Calculated properties

We ran PBEsol ΔSCF on r2SCAN+rVV10 geometries on a C atom (in C14H16Ru; bonded to 3 H and C; one of 2 alike) of reacted Ru(EtCp)2 (split into C14H16Ru (on Ru) and 2 × H (on Ru)) on clean Ru(0001) (θ = 0.99 nm⁻²) (remark: its lab check passed, but had no case like this; other products may be lower; the hole is probably overscreened in this small cell; a charge-transfer final state, so the main line may lie higher) and found that its C 1s binding energy (referenced to the Fermi level, calibrated to one measured line) is 285.40 eV. When a C atom (bonded to H and 2 O, and to N of the surface) of intact adsorbed HCOOH on clean (10-10) surface of AlN (θ = 1.08 nm⁻²) is calculated with r2SCAN ΔSCF on r2SCAN+rVV10 geometries (remark: its lab check passed, but had no case like this; at best metastable, as a reacted form is lower), the C 1s core-level binding energy (CLBE, from the surface's pre-adsorption vacuum level, aligned to one measured peak) is 292.62 eV. We ran r2SCAN ΔSCF on r2SCAN+rVV10 geometries on a C atom (in a molecule with no bond to the surface; bonded to 2 H and 2 C; one of 2 alike) of intact adsorbed BuOH on am-SiO2 with a surface OH concentration of 4.1 per nm² (θ = 0.69 nm⁻²) (remark: its lab check passed, but had no case like this; one small patch, and a learned potential made the glass; the surface is metastable, as it has a lower form) and found that its C 1s core-level binding energy (CLBE, from the surface's pre-adsorption vacuum level, aligned to one measured peak) is 289.70 eV. When a C atom (in a molecule with no bond to the surface; bonded to 3 H and Si; C-Si 1.84 Å) of intact adsorbed SiMe3Cl on am-Al2O3 with a surface OH concentration of 7.2 per nm² (θ = 0.90 nm⁻²) is calculated with r2SCAN ΔSCF on r2SCAN+rVV10 geometries (remark: its lab check passed, but had no case like this; one small patch, and a learned potential made the glass; the surface is metastable, as it has a lower form; at best metastable, as a reacted form is lower), the C 1s core-level binding energy (CLBE, from the surface's pre-adsorption vacuum level, aligned to one measured peak) is 288.55 eV. When a C atom (in C5HF6O2; bonded to 3 F and C; one of 2 alike) of reacted hexafluoroacetylacetone (enol) (split into C5HF6O2 (on Zr) and H (on O)) on monoclinic ZrO2(-111) hydroxylated to 4.5 bridged OH groups/nm² (θ = 0.75 nm⁻²) is calculated with PBEsol ΔSCF on r2SCAN+rVV10 geometries (remark: its lab check passed, but had no case like this; other products may be lower), the C 1s core-level binding energy (CLBE, from the surface's pre-adsorption vacuum level, aligned to one measured peak) is 297.20 eV. When a C atom (bonded to O and 2 C, and to Si of the surface) of intact adsorbed hexafluoroacetylacetone (enol) on bare CoSi2(111), ending in a Si-Co-Si trilayer (coverage 0.91 per nm²) is calculated with RPBE ΔSCF on r2SCAN+rVV10 geometries (remark: its lab check passed, but had no case like this), the C 1s binding energy (referenced to the Fermi level, calibrated to one measured line) is 285.52 eV. When a C atom (bonded to H, 2 C and Pt, and to Ir of the surface) of intact adsorbed Pt(MeCp)Me3 on Ir(111), with a quarter layer of O in fcc hollows (2×2) (coverage 0.98 per nm²) is calculated with PBEsol ΔSCF on r2SCAN+rVV10 geometries (remark: its lab check passed, but had no case like this), the C 1s binding energy (referenced to the Fermi level, calibrated to one measured line) is 284.50 eV. When a C atom (in C9H24HfN3; bonded to 2 H, N and C; one of 3 alike) of the adsorbed product of the step O-H* + Hf(NEtMe)4 → O-Hf(NEtMe)3* + HNEtMe on hydroxylated monoclinic HfO2(-111), with 2.3 terminal OH and 2.3 bridging OH per nm² (coverage 0.76 per nm²) is calculated with HSE06 ΔSCF on r2SCAN+rVV10 geometries (remark: its lab check passed, but had no case like this; the product may have lower forms), the C 1s core-level binding energy (CLBE, from the surface's pre-adsorption vacuum level, aligned to one measured peak) is 290.42 eV. We ran r2SCAN ΔSCF on r2SCAN+rVV10 geometries on a C atom (in C12H13Ru; bonded to 2 H and 2 C; one of 2 alike) of reacted (benzene)(1,3-cyclohexadiene)ruthenium (split into C12H13Ru (on Al and Ru) and H (on Ru)) on bare RuAl(110) (coverage 1.00 per nm²) (remark: its lab check passed, but had no case like this; other products may be lower; the hole is probably overscreened in this small cell; a charge-transfer final state, so the main line may lie higher) and found that its C 1s binding energy (referenced to the Fermi level, calibrated to one measured line) is 285.25 eV. We ran PBEsol ΔSCF on r2SCAN+rVV10 geometries on a C atom (in C2H5; bonded to 3 H and C) of reacted AlEt3 (split into C4H10Al (on O) and C2H5 (on Ga)) on amorphous InGaZnO4 with 6.9 OH per nm² (coverage 0.86 per nm²) (remark: its lab check passed, but had no case like this; one small patch, and a learned potential made the glass; the surface is metastable, as it has a lower form; other products may be lower) and found that its C 1s core-level binding energy (CLBE, from the surface's pre-adsorption vacuum level, aligned to one measured peak) is 289.59 eV. We ran HSE06 ΔSCF on r2SCAN+rVV10 geometries on a C atom (in C6H18N3Sn; bonded to 3 H and N; one of 6 alike) of reacted Sn(NMe2)4 (split into C6H18N3Sn (on Si) and C2H6N (on Si)) on bare Si(100), with buckled dimers (p(2×2)) (coverage 0.85 per nm²) (remark: its lab check passed, but had no case like this; other products may be lower) and found that its C 1s core-level binding energy (CLBE, from the surface's pre-adsorption vacuum level, aligned to one measured peak) is 290.83 eV. We ran r2SCAN ΔSCF on r2SCAN+rVV10 geometries on a C atom (bonded to H and 2 C, and to 2 Mo of the surface) of intact adsorbed (benzene)(1,3-cyclohexadiene)ruthenium on p(2×1)-O/Mo(110) (0.5 ML, threefold hollow) (θ = 0.89 nm⁻²) (remark: its lab check passed, but had no case like this; partly dissociated, with a bond stretched by over 18%; at best metastable, as a reacted form is lower) and found that its C 1s binding energy (referenced to the Fermi level, calibrated to one measured line) is 284.06 eV.